{"formula": "monoclinic zirconia", "case": "C_O center, charge +2, spin 1, on the O site with 3 Zr at a mean 2.09 Å, about C1 symmetry, nucleus: O with 1 C at 1.32 Å and 2 Zr at 2.19 to 2.23 Å, 1.32 Å from the atom with the most spin", "xc": "r2SCAN on HSE06 geometries", "remark": "this charge is never the stable one; the ground state is unsure; in a test radical the isotropic part was over 25% off the all-electron value", "isotropic ¹⁷O hyperfine coupling a [MHz]": -23.3, "axial ¹⁷O hyperfine coupling b (A∥ = a + 2b) [MHz]": 10.2}
{"formula": "the gas-phase reaction SiCl3(CH2CH2CH3) + cyclo[CH2SiH2CH2SiH2] → SiCl2(CH2CH2CH3)(CH2SiH2CH2SiH2Cl)", "case": "second reactant: a molecular model of a carbosilane ring of two Si; surface modeled: a low-k organosilicate", "xc": "transition-state theory with Eckart tunneling on PBE0-D3(BJ)//ωB97X-D3(BJ)", "remark": "not checked against measurements", "log10 of the rate constant in cm³ molecule⁻¹ s⁻¹ (100 °C, high-pressure limit)": -39.8, "log10 of the rate constant in cm³ molecule⁻¹ s⁻¹ (200 °C, high-pressure limit)": -34.8, "log10 of the rate constant in cm³ molecule⁻¹ s⁻¹ (300 °C, high-pressure limit)": -31.5, "log10 of the rate constant in cm³ molecule⁻¹ s⁻¹ (400 °C, high-pressure limit)": -29.1}
{"formula": "gas-phase protolysis CoCp(CO)2 + HCOOH → Co(HCOO)(CO)2 + CpH", "xc": "transition-state theory with Eckart tunneling on ωB97M-V//ωB97X-D3(BJ)", "remark": "this method missed its lab check on rates; needs a change of spin, so may be far slower", "log10 of the reaction probability per collision (100 °C, triplet path, high-pressure limit)": -11.5, "log10 of the reaction probability per collision (200 °C, triplet path, high-pressure limit)": -10.0, "log10 of the reaction probability per collision (300 °C, triplet path, high-pressure limit)": -9.0, "log10 of the reaction probability per collision (400 °C, triplet path, high-pressure limit)": -8.3}
{"formula": "a-InZnO (In:Zn = 2:1)", "case": "O atom (bonded to 3 In; to 4 In without the defect; 3.12 Å from the defect) at an O vacancy holding one H (charge +1; as H on metal; the missing O was bonded to 4 In; nearest metals In at 2.1 Å, In at 2.2 Å, In at 2.6 Å, In at 3.0 Å and In at 3.5 Å)", "xc": "DFT-r2SCAN", "remark": "such values missed their lab check; a learned potential made the glass; the sign means little, as η is near 1", "quadrupole coupling C_Q of ¹⁷O [MHz]": 3.06, "field-gradient asymmetry η": 0.97}